Calculated properties

Within HSE06 on r²SCAN geometries, an In atom (bonded to 5 O; 3.86 Å from the defect) at an O vacancy (charge 0; the missing O was bonded to 1 In and 3 Zn; nearest metals In at 1.5 Å, Zn at 1.8 Å, Zn at 1.9 Å, Zn at 2.6 Å and Zn at 3.0 Å) in a-InGaZnO (In:Ga:Zn = 5:1:6) (remark: such values missed their lab check, which had only other elements; a learned potential made the glass) is found to have a ¹¹⁵In C_Q of 270 MHz.
An In atom (with a share of the trapped electrons; neighbours O at 2.11, 2.20, 2.21 and 2.22 Å; nearest metal In at 3.11 Å; 1.69 Å from the defect) at an O vacancy (charge 0; the missing O was bonded to 3 In; nearest metals In at 1.7 Å, In at 2.0 Å, In at 2.6 Å, In at 3.8 Å and In at 3.8 Å) in amorphous form of In₂O₃ was studied in r²SCAN (remark: such values missed their lab check, which had only other elements; a learned potential made the glass; it may ionize in a larger cell; the sign means little, as η is near 1), where its ¹¹⁵In C_Q equals 155 MHz and its asymmetry parameter η of the electric field gradient tensor equals 0.98.
An In atom (with a share of the trapped electrons; neighbours O at 2.14, 2.24, 2.27 and 2.31 Å; nearest metal Zn at 2.80 Å; 2.67 Å from the defect) at interstitial H (charge -1; as a hydroxyl; nearest metals In at 2.3 Å, Zn at 2.4 Å, In at 2.5 Å, Zn at 2.5 Å and In at 2.7 Å) in a-InGaZnO (In:Ga:Zn = 4:1:1) was studied in HSE06 on r²SCAN geometries (remark: such values missed their lab check, which had only other elements; a learned potential made the glass; it may ionize in a larger cell; metals trap two of the electrons, and in HSE06 such forms are almost never as stable as charge +1; the sign means little, as η is near 1), where its ¹¹⁵In C_Q equals 234 MHz and its asymmetry parameter η of the electric field gradient tensor equals 0.93.
Within HSE06 on r²SCAN geometries, an In atom (neighbours O at 2.04, 2.10, 2.23, 2.29, 2.33 and 2.63 Å; nearest metal Ga at 2.92 Å; 3.8 Å from the defect) at an O vacancy (charge +2; the missing O was bonded to 1 In, 1 Ga and 1 Zn; nearest metals Ga at 1.7 Å, Zn at 2.4 Å, In at 2.9 Å, Zn at 3.1 Å and In at 3.6 Å) in a-InGaZnO₄ (cooling rate 270 K/ps) (remark: such values missed their lab check, which had only other elements; a learned potential made the glass; the structure isn't a minimum in HSE06; the sign means little, as η is near 1) is found to have a ¹¹⁵In C_Q of 194 MHz and an asymmetry parameter η of the electric field gradient tensor of 0.91.